Calculated properties

| compound | space group | system | functional | remark | formation energy [eV] |
|---|---|---|---|---|---|
| Pd<sub>14</sub>SnSb | P4/mmm | neutral missing Pd atom (VPd) (site 3 of 5), 32-atom cell, from the pure elements | DFT (LDA) | doubtful: it includes the strain energy of another functional's geometry | 1.13 |
| LiScTi<sub>2</sub>O<sub>6</sub> | Pmc2<sub>1</sub> | neutral missing Li atom (VLi), 40-atom cell, from the pure elements | vdW-DF-cx | doubtful: it includes the strain energy of another functional's geometry | 5.12 |
| TaRu<sub>3</sub> | P6<sub>3</sub>/mmc | neutral Ta antisite on the Ru site (TaRu), 24-atom cell, Ru-rich | DFT-r2SCAN | - | 0.39 |
| CoNi<sub>3</sub>Si<sub>8</sub> | Cmmm | neutral Si self-interstitial (Si<sub>i</sub>), 24-atom cell, from the pure elements | LAK | doubtful: it includes the strain energy of another functional's geometry | 5.32 |
| Na2Pd3O4 | Immm | neutral Na vacancy, 36-atom cell, from the pure elements | DFT (LDA) | doubtful: it includes the strain energy of another functional's geometry | 2.43 |
| CaZnGe | P63/mmc | neutral Zn-on-Ge antisite, 24-atom cell, from the pure elements | DFT (LDA) | doubtful: it includes the strain energy of another functional's geometry | 1.54 |
| NbZn<sub>2</sub>Ga | P4/mmm | neutral missing Nb atom (VNb), 32-atom cell, from the pure elements | DFT-HSE06 | doubtful: it includes the strain energy of another functional's geometry | 1.61 |
| Cs<sub>2</sub>GeAs<sub>2</sub> | Ibam | neutral missing Ge atom (VGe), 30-atom cell, from the pure elements | DFT-r2SCAN | - | 3.51 |
| Ga<sub>6</sub>PAs<sub>4</sub>Sb | Cm | neutral missing Ga atom (VGa) (site 1 of 6), 36-atom cell, from the pure elements | PET-OMat-S (machine-learned potential) | - | 2.27 |
| NaZnSeH | R-3m | neutral Na-on-Zn antisite, 32-atom cell, from the pure elements | DFT-HSE06 | doubtful: it includes the strain energy of another functional's geometry | 2.08 |
| ScBiSb<sub>2</sub>Te<sub>6</sub> | Cm | neutral missing Sb atom (VSb) (site 1 of 2), 30-atom cell, from the pure elements | rVV10 | - | 1.91 |
| TiNbZnSn | Pmmm | neutral missing Sn atom (VSn), 32-atom cell, from the pure elements | PET-MAD-S 1.6 (machine-learned potential) | - | 2.70 |